[HSE] CuZnTeI [I212121, No. 24]: calculated least direct gap = 2.14 eV, density = 5.47 g/cm³, energy above competing phases = 42 meV/atom
[HSE] rubidium hexafluorotantalate(V) [R-3, No. 148]: calculated least direct gap = 8.67 eV